{"compound": "tetragonal CdZnTe2", "space_group": "I-42d", "method": "r2SCAN+rVV10", "density [g/cm³]": 5.72, "energy above competing phases [meV/atom]": 3, "cohesive energy [eV/atom]": 2.51}
{"compound": "orthorhombic LaMoO3", "space_group": "Pnma", "method": "r²SCAN", "density [g/cm³]": 7.11, "energy above competing phases [meV/atom]": 77, "cohesive energy [eV/atom]": 6.43}
{"compound": "tetragonal Hf5Si4", "space_group": "P41212", "method": "r²SCAN", "density [g/cm³]": 10.50, "energy above competing phases [meV/atom]": 6, "cohesive energy [eV/atom]": 6.45, "states at Fermi level [per eV per atom]": 0.51}
{"compound": "tetragonal MgPdAl6", "space_group": "P4/mmm", "method": "r²SCAN", "density [g/cm³]": 3.27, "energy above competing phases [meV/atom]": 88, "cohesive energy [eV/atom]": 3.61, "states at Fermi level [per eV per atom]": 0.30}
{"compound": "trigonal Ag2SiF6", "space_group": "P-3m1", "method": "r2SCAN+rVV10", "density [g/cm³]": 5.71, "energy above competing phases [meV/atom]": -52, "cohesive energy [eV/atom]": 4.32}
{"compound": "orthorhombic Ho3AsS2", "space_group": "Immm", "method": "r2SCAN+rVV10", "density [g/cm³]": 8.18, "energy above competing phases [meV/atom]": -3, "states at Fermi level [per eV per atom]": 0.35}
{"compound": "Hf3Zn11", "space_group": "Immm", "method": "r²SCAN", "density [g/cm³]": 9.61, "energy above competing phases [meV/atom]": 14, "cohesive energy [eV/atom]": 2.73, "states at Fermi level [per eV per atom]": 0.41}
{"compound": "Mn3Ga2Si3O12", "space_group": "Ia-3d", "method": "r2SCAN+U", "density [g/cm³]": 4.75, "energy above competing phases [meV/atom]": 8}
{"compound": "tetragonal CrGa2", "space_group": "I4/mmm", "method": "r²SCAN", "density [g/cm³]": 6.74, "cohesive energy [eV/atom]": 3.02}
{"compound": "tetragonal Cu16Mg7PdGe8Te32", "space_group": "I-42m", "method": "r2SCAN+rVV10", "density [g/cm³]": 5.56, "energy above competing phases [meV/atom]": 44, "cohesive energy [eV/atom]": 3.34, "states at Fermi level [per eV per atom]": 0.18}
{"compound": "orthorhombic TiRuSi", "space_group": "Ima2", "method": "r²SCAN", "density [g/cm³]": 6.95, "energy above competing phases [meV/atom]": -15, "cohesive energy [eV/atom]": 6.13, "states at Fermi level [per eV per atom]": 0.31}
{"compound": "Rb4AuI3", "space_group": "Cmmm", "method": "r2SCAN+rVV10", "density [g/cm³]": 4.09, "energy above competing phases [meV/atom]": 35, "cohesive energy [eV/atom]": 2.75}
{"compound": "orthorhombic Nd2Ni5Rh5", "space_group": "Pmmm", "method": "r²SCAN", "density [g/cm³]": 9.89, "energy above competing phases [meV/atom]": 12, "states at Fermi level [per eV per atom]": 0.93}
{"compound": "GaGe", "space_group": "F-43m", "method": "r²SCAN", "density [g/cm³]": 5.08, "cohesive energy [eV/atom]": 3.18, "states at Fermi level [per eV per atom]": 0.555}
{"compound": "Al2SnTe", "space_group": "I-42d", "method": "r2SCAN+rVV10", "density [g/cm³]": 4.15, "energy above competing phases [meV/atom]": 82, "cohesive energy [eV/atom]": 3.50}
{"compound": "Zr2AlC MAX phase", "space_group": "P63/mmc", "observed": "density = 5.3 g/cm³ (theoretical density from lattice parameters)", "method": "GGA-PBEsol", "density [g/cm³]": 5.41, "energy above competing phases [meV/atom]": 22, "states at Fermi level [per eV per atom]": 0.31}
{"compound": "tetragonal PbY5Te4", "space_group": "I4/m", "method": "r2SCAN+rVV10", "density [g/cm³]": 6.57, "energy above competing phases [meV/atom]": 7, "cohesive energy [eV/atom]": 4.93, "states at Fermi level [per eV per atom]": 0.43}
{"compound": "hexagonal AcPt2In", "space_group": "P63/mmc", "method": "r²SCAN", "density [g/cm³]": 12.80, "energy above competing phases [meV/atom]": 48, "cohesive energy [eV/atom]": 5.32, "states at Fermi level [per eV per atom]": 0.41}
{"compound": "orthorhombic MnAg20Au15", "space_group": "Pmm2", "method": "r²SCAN", "density [g/cm³]": 13.75, "energy above competing phases [meV/atom]": 24, "cohesive energy [eV/atom]": 3.18, "states at Fermi level [per eV per atom]": 0.25}
{"compound": "orthorhombic Pb2MgO5", "space_group": "Cmcm", "method": "r²SCAN", "density [g/cm³]": 7.40, "energy above competing phases [meV/atom]": 49, "cohesive energy [eV/atom]": 4.10}
{"compound": "antiperovskite Sr3SbN", "space_group": "Pm-3m", "method": "r²SCAN", "density [g/cm³]": 4.75, "energy above competing phases [meV/atom]": -99, "cohesive energy [eV/atom]": 3.68}
{"compound": "tetragonal MgV2Ru3", "space_group": "P4/mmm", "method": "r2SCAN+rVV10", "density [g/cm³]": 8.62, "energy above competing phases [meV/atom]": -36, "cohesive energy [eV/atom]": 5.64, "states at Fermi level [per eV per atom]": 0.43}
{"compound": "tetragonal CaAu12", "space_group": "I4/mmm", "method": "r²SCAN", "density [g/cm³]": 15.99, "energy above competing phases [meV/atom]": 31, "cohesive energy [eV/atom]": 3.47, "states at Fermi level [per eV per atom]": 0.23}
{"compound": "orthorhombic HfFe6Ga6", "space_group": "Immm", "method": "r²SCAN", "density [g/cm³]": 8.60, "energy above competing phases [meV/atom]": -34, "cohesive energy [eV/atom]": 4.20, "states at Fermi level [per eV per atom]": 0.37}